DFT results

1. pre-reaction complex of the gas-phase protolysis Ta(CH₃)₃(OH)Cl + H₂O → Ta(CH₃)₃(OH)₂ + HCl, singlet state: ωB97X-D3(BJ) Ta-Cl bond length (bond that breaks during the reaction) 2.39 Å, bond order (Mayer) of the Ta–Cl bond broken on going from reactants to products 1.03, H-O bond length (bond that breaks during the reaction) 0.97 Å, bond order (Mayer) of the H–O bond broken on going from reactants to products 0.96, Ta-O internuclear distance for the bond formed in going from reactants to products 2.50 Å, Mayer bond order (MBO) of the Ta–O bond created during the reaction 0.24
2. one sulfur atom on suspended defect-free monolayer 1H-MoS₂: RPBE-D3(0) on r2SCAN+rVV10 geometries (remark: r2SCAN+rVV10 missed the one such barrier measured; bonds of the sheet break open; the guest pulls one of the sheet's atoms from its place; the atom probably desorbs more easily than it passes; changing places with one of the sheet's atoms may be far easier; partly strain, at r2SCAN+rVV10's lattice constant) ΔE‡ for passage through the sheet (from the landing site) 5.35 eV
3. amorphous phase of In-Ga-Zn-O with 10:1:1 cation stoichiometry, Ga atom (bonded to 4 O; 3.66 Å from the defect) at an O vacancy holding two H (charge 0; as two H on metals; the missing O was bonded to 3 In and 1 Ga; nearest metals Ga at 1.8 Å, In at 2.3 Å, In at 2.4 Å, In at 2.5 Å and In at 3.6 Å): r2SCAN meta-GGA (remark: such values missed their lab check; a learned potential made the glass; includes a lasting rearrangement of the glass) nuclear quadrupole coupling constant C_Q of ⁷¹Ga 12.7 MHz, EFG tensor asymmetry 0.79
4. F-substituted rutile SnO₂(110) (initially bare, 4.7 O/nm² replaced, 2 F per O), 1.29 nm² surface cell: r2SCAN+rVV10 (remark: sensitive to the slab's thickness) ⟨q_Bader⟩, added F, CN_Sn = 1 -0.70 e, mean F-Sn bond length for added F bonded to 1 Sn 1.901 Å
5. one H atom on free-standing monolayer h-BN with a Stone-Wales defect, the relaxed defect's two sides differ, and one is called the upper, where it lands from below: r2SCAN+rVV10 (remark: the atom heals the defect) z − z_mid (height above the sheet's mid-plane) -1.30 Å, net Bader charge of hydrogen -0.48 e, μ_H (PAW sphere) 0.07 μ_B, nearest-neighbor distance from guest H to sheet B 1.31 Å, max. atomic displacement (sheet) 0.14 Å, net spin magnetisation 1 μ_B
6. otherwise adsorbate-free InSb(110) surface, reaction H* + H* → H2(g) (recombinative desorption) at two bonded surface atoms (In-H and Sb-H), 1.80 nm² surface cell: ωB97M-V//r2SCAN+rVV10 (remark: r2SCAN+rVV10 missed its lab check on barriers) energy barrier 1.46 eV, reverse activation energy from the adsorbed products 1.74 eV
7. bare Rh(111), band of the up-and-down vibration of H bonded to three Rh (one mode per cell) at the reacting site after the step N2H4 → NHNH2* + H* (N2H4 dissociates at a bond to H), 1.0 nm² cell: DFT (PBEsol) (remark: not checked against measurements; the product may have lower forms) surface-normal component of the infrared intensity per cell 0.1 km/mol
8. amorphous In-Ga-Zn oxide (In:Ga:Zn = 5:1:6), In atom (bonded to 6 O; 3.94 Å from the defect) at an O vacancy holding one H (charge -1; as H on metal; the missing O was bonded to 4 Zn; nearest metals Zn at 1.8 Å, Zn at 1.9 Å, Zn at 2.1 Å, Zn at 2.1 Å and Ga at 3.5 Å): r2SCAN meta-GGA (remark: not checked against measurements; a learned potential made the glass; it may ionize in a larger cell; metals trap two of the electrons, and in HSE06 such forms are almost never as stable as charge +1; without the cell's charged background, about 0.2 eV higher per unit of positive charge; with the core hole its sign may differ) initial-state In 1s core-level binding energy shift relative to the In average in the defect-free film 0.17 eV, initial-state In 1s core-level binding energy shift relative to the same atom in the defect-free structure -0.27 eV
9. Zn_Al defect near the interface between amorphous Al₂O₃ and the amorphous InGaZnO₄ beneath it, a-Al₂O₃ side, 1.3 Å from interface 2, site with 4 O nearest neighbors: HSE06 hybrid DFT (remark: one site in one model; shallow levels aren't counted) energetically favored charge state with the Fermi level at the top of the valence band of amorphous InGaZnO₄ 0.00 e, stable charge state at the CBM of amorphous InGaZnO₄ -1 e
10. rutile GeO2 [P42/mnm], As on Ge's site next to As on Ge's site, charge +1, spin 1/2, about C2v symmetry, nucleus: O with 1 As at 1.88 Å and 2 Ge at 1.88 to 1.93 Å, 1.88 Å from the atom with the most spin, mean of 2 alike: DD-PBE0 on HSE06 geometries (remark: this charge is never the stable one) a_iso(¹⁷O) -86.6 MHz, A_dip(¹⁷O) (A∥ = A_iso + 2A_dip) -14.2 MHz, C_Q(¹⁷O) 8.43 MHz, integrated spin magnetization in the atom's Voronoi volume 0.085 electrons
11. a-In-Ga-O (cation ratio In:Ga = 1:1), O atom (bonded to 1 In and 2 Ga; 2.64 Å from the defect) at an O vacancy with one H 2.1 Å away (charge -1; as H on metal; the missing O was bonded to 3 Ga; the metals nearest to the vacant site are Ga at 1.7 Å, In at 1.7 Å, Ga at 2.7 Å, Ga at 3.3 Å and Ga at 3.4 Å): r2SCAN meta-GGA (remark: not checked against measurements; a learned potential made the glass; metals trap two of the electrons, and in HSE06 such forms are almost never as stable as charge +1; includes a lasting rearrangement of the glass; without the cell's charged background, about 0.2 eV higher per unit of positive charge; with the core hole its sign may differ) initial-state O 1s core-level binding energy shift relative to the O average in the defect-free film -0.04 eV, initial-state O 1s core-level binding energy shift relative to the same atom in the defect-free structure -0.13 eV
12. a-Ga-Zn-O (cation ratio Ga:Zn = 1:1), O atom (bonded to 2 Ga and 2 Zn; 3.29 Å from the defect) at interstitial H (charge -1; as a hydroxyl; nearest metals Zn at 2.2 Å, Zn at 2.5 Å, Ga at 2.7 Å, Ga at 2.8 Å and Ga at 3.0 Å): r2SCAN meta-GGA (remark: such values missed their lab check; a learned potential made the glass; metals trap two of the electrons; the sign means little, as η is near 1) ¹⁷O NMR quadrupolar coupling parameter C_Q -2.96 MHz, EFG tensor asymmetry 0.91